compound & symmetry & functional & result \\
\hline
CrSc$_2$Cs$_3$Te$_6$ & C2/m & r²SCAN+rVV10 & nearest neighbours (Cr–Te) 2.82 Å; nearest neighbours (Sc–Te) 2.95 Å; nearest neighbours (Cs–Te) 3.72 Å \\
PtLa$_3$Ge$_3$ & C2/m & r²SCAN & nearest neighbours (Ge–Ge) 2.51 Å; nearest neighbours (Pt–Ge) 2.56 Å; nearest neighbours (La–Pt) 3.08 Å; nearest neighbours (La–Ge) 3.10 Å \\
MoVSb$_4$ & Cm & r²SCAN & nearest neighbours (V–Sb) 2.73 Å; nearest neighbours (Mo–Sb) 2.76 Å \\
AlIn$_5$ & P4/mmm & r²SCAN & nearest neighbours (In–Al) 3.08 Å; nearest neighbours (In–In) 3.23 Å \\
Cu$_5$Sr$_2$F$_{14}$ & C2/c & r²SCAN & nearest neighbours (Cu–F) 1.87 Å; nearest neighbours (Sr–F) 2.50 Å \\
ThNaRbBr$_6$ & P-31c & r²SCAN+rVV10 & nearest neighbours (Th–Br) 2.85 Å; nearest neighbours (Na–Br) 2.94 Å; nearest neighbours (Rb–Br) 3.37 Å \\
PbAgHo & P6$_3$mc & r²SCAN & nearest neighbours (Ag–Pb) 2.85 Å; nearest neighbours (Ho–Ag) 3.05 Å \\
Fe2VS4 & P-1 & r²SCAN & nearest neighbours (Fe–S) 2.32 Å; nearest neighbours (V–S) 2.40 Å \\
Bi$_2$Sn$_2$Ba & I4/mmm & r²SCAN+rVV10 & nearest neighbours (Sn–Sn) 2.91 Å; nearest neighbours (Sn–Bi) 3.13 Å; nearest neighbours (Ba–Sn) 3.53 Å \\
IrRhCoV & Pmmm & r²SCAN & nearest neighbours (Co–Ir) 2.61 Å; nearest neighbours (V–Rh) 2.61 Å \\
C$_{14}$H$_{19}$NO$_4$ & P2$_1$ & r²SCAN+rVV10 & nearest neighbours (H–O) 0.98 Å; nearest neighbours (H–N) 1.01 Å; nearest neighbours (C–H) 1.08 Å; nearest neighbours (C–O) 1.22 Å; nearest neighbours (C–C) 1.39 Å \\
Ga$_2$AuHf & P4/mmm & r²SCAN & nearest neighbours (Au–Ga) 2.87 Å; nearest neighbours (Hf–Ga) 2.87 Å \\
AuCu$_2$K$_2$I$_6$ & C2/m & r²SCAN+rVV10 & nearest neighbours (Cu–I) 2.50 Å; nearest neighbours (Au–I) 2.77 Å; nearest neighbours (K–I) 3.46 Å \\
CaKCsH$_4$ & I4mm & r²SCAN & nearest neighbours (Ca–H) 2.25 Å; nearest neighbours (Cs–H) 2.95 Å; nearest neighbours (K–H) 3.02 Å \\
Mn$_3$Si & Pmmn & r²SCAN & nearest neighbours (Mn–Si) 2.53 Å; nearest neighbours (Mn–Mn) 2.54 Å \\
CoRe2O8·4H2O & P-1 & r²SCAN+U+rVV10 & nearest neighbours (O–H) 0.98 Å; nearest neighbours (Re–O) 1.72 Å; nearest neighbours (Co–O) 2.06 Å \\